crystal	system	functional	remark	result
amorphous multicomponent oxide with In, Ga and Zn cations in a mole ratio of 2:1:3	O atom (bonded to 2 Ga and 2 Zn; 2.29 Å from the defect) at an O vacancy (charge +2; the missing O was bonded to 2 Ga and 2 Zn; nearest metals Ga at 2.1 Å, Zn at 2.2 Å, Zn at 2.4 Å, Ga at 2.4 Å and Zn at 3.2 Å)	DFT-r2SCAN	not checked against measurements; a learned potential made the glass; without the cell's charged background, about 0.2 eV higher per unit of positive charge; with the core hole its sign may differ	initial-state oxygen 1s core-electron binding energy minus its mean value in the film without defects 0.60 eV; initial-state ΔBE(O 1s) vs. the same atom without the defect 0.55 eV
reaction N<sub>2</sub>H<sub>4</sub>* + I* → NH<sub>2</sub>NH* + HI* on the Cu(111) surface	-	r²SCAN+rVV10//rev-vdW-DF2	the same calculation in rev-vdW-DF2 missed its lab check; the path's real top is probably higher; a lower minimum lies just before the saddle; only an estimate, as no saddle converged	E<sub>a</sub> relative to separately adsorbed reactants 1.85 eV
zero-bias junction of w-Al<sub>0.67</sub>Sc<sub>0.33</sub>N(0001) with Ti-terminated TiN(111) on both sides	8 cation planes thick, zigzag ordering of the rarer cation, rock-salt TiN electrode strained to the film, abrupt single-domain, Ru substituted for all metal of the first electrode plane at the top interface, P oriented away from the top interface	r²SCAN+rVV10	not checked against measurements	mean bulk cation–anion polar displacement along the out-of-plane direction 0.50 angstrom
amorphous In-Ga oxide (In:Ga = 3:1)	O atom (neighbours In at 2.03 Å (which has 4 O), In at 2.11 Å (5 O), In at 2.13 Å (6 O); 3.08 Å from the defect) at an O vacancy (charge +2; the missing O was bonded to 2 In and 1 Ga; nearest metals Ga at 2.0 Å, In at 2.5 Å, In at 3.0 Å, In at 3.2 Å and Ga at 3.4 Å), 1 eV broadening, energy scale calibrated to ZnO's measured peak	LAK with a full core hole on r²SCAN geometries	such values missed their lab check; a learned potential made the glass; includes a lasting rearrangement of the glass	photon energy at which the O K-edge absorption cross section first reaches 0.25 Mb 530.95 eV; center of gravity of the O K-edge absorption from 528 to 548 eV 538.37 eV; position of the 1st of 4 absorption peaks at the O K edge 533.1 eV; O K-edge XAS peak position (peak 2 of 4) 536.0 eV; energy position of peak 3 of 4 in the O K-edge absorption spectrum 538.4 eV; O K-edge XANES peak energy (peak 4 of 4) 543.5 eV